Q: What does HSE06 on r²SCAN geometries give for an O atom (bonded to 2 In and 2 Zn; 3.36 Å from the defect) at an O vacancy holding one H (charge +1; as H on metal; the missing O was bonded to 3 In and 1 Zn; nearest metals Zn at 1.6 Å, In at 2.1 Å, In at 2.6 Å, Zn at 3.0 Å and In at 3.0 Å) in a-In–Ga–Zn–O with cation ratio In:Ga:Zn = 5:1:3 (remark: such values missed their lab check; a learned potential made the glass)?
A: The C_Q(¹⁷O) is 1.44 MHz.

Task: estimate the r²SCAN-D4/SMD//B3LYP-D4 with 12 explicit outer waters result for the acid dissociation [RuO2(H2O)4]²⁺ ⇌ [RuO2(OH)(H2O)2]⁺ + H2O + H⁺ in water (remark: the same calculation in ωB97M-V/SMD missed its lab check; the method's mean absolute error on like measurements is 2.6 log units; a closed shell was kept, though an open one is lower).
Answer: pK_a at 25 °C -5.4

Q: What does HISS give for an N DB (neighbors: 2 Ga, 1 Al) with H added, close to the interface between Al2O3 and Al0.25Ga0.75N(0001) (1.3 Å into the Al0.25Ga0.75N from interface 2, the N face, (000-1), of Al0.25Ga0.75N against Al2O3) (remark: one site in one model; a lower structure may be missing; not checked against measurements)?
A: The energy gain on capture of a free H atom (positive if bound) without change of the charge state 0 is 4.83 eV, the binding energy (BE) relative to gas-phase atomic H (EF − E_VBM = 0 in Al0.25Ga0.75N, positive means bound) is 4.83 eV, the BE w.r.t. free H atom (positive = bound, midgap EF in Al0.25Ga0.75N) is 4.55 eV and the energy released on binding a free H atom with the Fermi level at the bottom of the Al0.25Ga0.75N conduction band is 2.25 eV.

Q: What does PBE0-D3(BJ)//ωB97X-D3(BJ) give for the gas-phase ligand exchange Si(CH3)3(N(CH3)2) + SiH2Cl2 → SiCl(CH3)2(N(CH3)2) + SiH2ClCH3 (remark: not checked against measurements)?
A: The enthalpy of activation at 298 K (singlet pathway, from separated reactants) is 176.7 kJ mol⁻¹.

Task: estimate the optB88-vdW//rev-vdW-DF2 result for the O-transfer step from adsorbed CO2 to the Co(0001) surface, CO2* → CO* + O* (remark: not checked against measurements).
Answer: reaction energy relative to isolated adsorbed species, without coadsorbate interactions -1.15 eV

Task: estimate the r²SCAN result for Mg-doped rocksalt ZnO with 50% of the cation sites substituted (stress-free, one quasi-random Zn24Mg24O48 cell) (remark: the same calculation in r2SCAN+rVV10 missed its lab check).
Answer: energy difference from the wurtzite phase, E − E_wurtzite -7.3 meV per formula unit

Q: What does PBEsol on r²SCAN geometries give for Au_Ta substitutional defect in amorphous TaC (mean over sites) (remark: not checked against measurements; a learned potential made the glass; some hops end in hardly any well; other atoms move most in some hops; some hops don't start from their lowest state; sites were chosen for an easy hop of the host's atom)?
A: The hopping barrier to a neighbouring vacant Ta site is 0.34 eV.

Task: estimate the r²SCAN + Boltzmann transport with a constant relaxation time result for Ni2Ge (P63/mmc, No. 194) (r2SCAN structure) (remark: this method missed its lab check on Hall coefficients for a constant mean free path; the lattice has imaginary phonons at 295 K in one or more functionals).
Answer: low-field Hall coefficient R0 for H ∥ a at T = 295 K 0.352 ×10⁻¹⁰ m³/C, ordinary Hall coefficient R0 in the low-field limit (T = 295 K, H ∥ c, negative for electrons) 1.85 ×10⁻¹⁰ m³/C and ordinary RH at 295 K (low-field limit, directional average, negative if electron-like) 0.850 ×10⁻¹⁰ m³/C

Q: What does r²SCAN give for K_i at the 90° Shockley partial in Si (Fd-3m, No. 227) (Burgers vector 1/6⟨112⟩, line along ⟨110⟩, glide plane (111), core structure: glide set, with the double-period reconstruction, one defect per 15.4 Å of line) (remark: this method missed its lab check)?
A: The defect–dislocation binding energy at EF = EV + 0.07 eV, positive for attraction is 2.87 eV and the defect–dislocation binding energy at EF = EV + 0.59 eV, positive for attraction is 2.82 eV.

Task: estimate the scalar-relativistic LDA result for a two-atom system of uncharged Sc and Nb in free space (lowest electronic state found, head-on collision, by centre-of-mass energy) (remark: not checked against measurements).
Answer: distance of closest approach at 1 eV 1.608 Å, distance of closest approach at 3 eV 1.553 Å, distance of closest approach at 10 eV 1.436 Å, distance of closest approach at 30 eV 1.264 Å, distance of closest approach at 100 eV 1.025 Å and distance of closest approach at 300 eV 0.802 Å

Task: estimate the GGA-PBEsol result for a Ti3AlC(001)/a-HfO2/Ti3AlC(001) stack (remark: one small model of the interface).
Answer: Bader charge transfer to the electrode per interface area, in electrons gained -3.38 per nm²

Task: estimate the PBEsol on r²SCAN+rVV10 geometries result for a free-standing (001) film of 8 cation layers cut from monoclinic (P21/c) HfO2 (with 2 H2O taken up on each face per 26 Å² cell) (remark: the same calculation in r2SCAN+rVV10 missed its lab check).
Answer: surface energy (mean of both faces, relative to the crystal and free H2O at 0 K) -0.1 J/m2 and ΔE per adsorbed H2O with respect to the clean film (negative when adsorption is favored) -1.517 eV

Task: estimate the r²SCAN result for Mn at the Σ17 (530)[001] symmetrical tilt grain boundary in body-centred cubic Mo (one solute atom per 0.87 nm²) (remark: this method missed its lab check).
Answer: ΔE_seg for the most stable segregation site, bulk Mo substitutional reference (negative = attractive) -0.41 eV

Q: What does harmonic transition-state theory on r²SCAN+rVV10//rev-vdW-DF2 give for the reaction SiF2CH3* → SiFCH3* + F* on Si-terminated PtSi(011) (axes b < a < c) (remark: the same calculation in rev-vdW-DF2 missed its lab check on barriers)?
A: The log10 k_fwd (s⁻¹) at 200 °C is 5.5, the log10 k_fwd (s⁻¹) at 300 °C is 6.7, the log10 k_fwd (s⁻¹) at 400 °C is 7.5 and the log10(k_rev/s⁻¹) at 300 °C, per site at unit coverages is 5.4.

Task: estimate the rev-vdW-DF2 result for the band of the C-C stretch of CH3 bonded to C (mixed with the N-C stretch of CH3 bonded to N; 2 modes per cell) at the reacting site after the step N-H* + Hf(NEtMe)4 → N-Hf(NEtMe)3* + HNEtMe on low-cristobalite SiO2(101) (NH2 coverage: 4.9 nm⁻²) (1.6 nm² cell) (remark: one of several forms of this termination; the product may have lower forms).
Answer: mean length of the bonds involved in the stretch 1.526 Å

Q: What does ωB97M-V without VV10//ωB97X-D3(BJ) give for gaseous Fe(CO)3(CNMe) (name: tricarbonyl(methyl isocyanide)iron) (remark: not checked against measurements; a ground state's spin is unsure)?
A: The α_iso (static, electronic) is 18.0 Å3.